DFT results

Formula; Symmetry; Functional; Energy relative to the composition-weighted average of HgSe and HgS in their F-43m forms [meV per atom]
Hg2SeS; P-4m2; LDA; 4.891